{"compound": "Ca2 Ge1 Se4", "space_group": "Cmmm", "system": "at the lattice parameters of Ca2SnSe4", "method": "PBEsol", "spectral reflectance at 589 nm [%]": 20.37, "n at 589 nm": 2.584, "absorption index k at 589 nm": 0.368, "n at 193 nm": 1.518, "absorption index k at 193 nm": 2.258}
{"compound": "L10 NbIr", "method": "PBEsol", "spectral reflectance at 589 nm [%]": 55.63, "absorption index k at 589 nm": 3.271, "n at 193 nm": 1.175, "absorption index k at 193 nm": 2.608}
{"compound": "simple cubic BaBiO3", "system": "under an applied pressure of 4 GPa", "method": "LAK", "spectral reflectance at 589 nm [%]": 0.578, "n at 589 nm": 1.131, "absorption index k at 589 nm": 0.096, "n at 193 nm": 2.330, "absorption index k at 193 nm": 0.755}
{"compound": "Ba1 O6 Sn1 V2", "space_group": "P4/mmm", "method": "PBEsol", "remark": "doubtful", "spectral reflectance at 589 nm [%]": 20.50, "n at 589 nm": 2.533, "absorption index k at 589 nm": 0.512, "n at 193 nm": 1.960, "absorption index k at 193 nm": 1.817}
{"compound": "Fe1 La1 O6 Ru2", "space_group": "R3", "method": "PBEsol", "remark": "doubtful", "spectral reflectance at 589 nm [%]": 33.70, "n at 589 nm": 2.271, "absorption index k at 589 nm": 1.732, "n at 193 nm": 2.038, "absorption index k at 193 nm": 1.443}
{"compound": "Ag1 Au1 Sn1", "space_group": "F-43m", "method": "SCAN", "spectral reflectance at 589 nm [%]": 80.34, "n at 589 nm": 0.746, "absorption index k at 589 nm": 3.484, "n at 193 nm": 1.011, "absorption index k at 193 nm": 1.576}
{"compound": "Hg1 Pb1 Se6 Sn4", "space_group": "C2/m", "method": "MS-B86bl", "spectral reflectance at 589 nm [%]": 57.91, "n at 589 nm": 4.814, "absorption index k at 589 nm": 3.456, "n at 193 nm": 0.986, "absorption index k at 193 nm": 1.442}
{"compound": "O8 Rh1 S1 Se1", "space_group": "Cm", "method": "r2SCAN+D3(BJ)", "remark": "doubtful: it relaxed to a cell whose proportions differ from the given one's by over 8%", "spectral reflectance at 589 nm [%]": 10.91, "n at 589 nm": 1.972, "absorption index k at 589 nm": 0.147, "n at 193 nm": 1.595, "absorption index k at 193 nm": 0.954}
{"compound": "V3B2", "space_group": "P4/mbm", "system": "+1.6% biaxial strain in the (001) plane, other dimensions held", "method": "PBEsol", "remark": "doubtful: two programs disagree under PBEsol", "spectral reflectance at 589 nm [%]": 48.89, "absorption index k at 589 nm": 2.655, "n at 193 nm": 1.423, "absorption index k at 193 nm": 2.122}
{"compound": "Nb1 O6 Pb2 Sn1", "space_group": "P4/mmm", "method": "TASK", "spectral reflectance at 589 nm [%]": 6.368, "n at 589 nm": 1.638, "absorption index k at 589 nm": 0.197, "n at 193 nm": 2.126, "absorption index k at 193 nm": 1.615}
{"compound": "Au1 In2 Mg2 Pd1 Zr2", "space_group": "P-4m2", "method": "PBEsol", "spectral reflectance at 589 nm [%]": 46.81, "n at 589 nm": 3.010, "absorption index k at 589 nm": 2.560, "n at 193 nm": 1.124, "absorption index k at 193 nm": 2.513}
{"compound": "P3 Sr1", "space_group": "C2/m", "system": "under an applied pressure of 2 GPa", "method": "PBEsol", "spectral reflectance at 589 nm [%]": 40.61, "n at 589 nm": 4.179, "absorption index k at 589 nm": 1.151, "n at 193 nm": 1.761, "absorption index k at 193 nm": 2.502}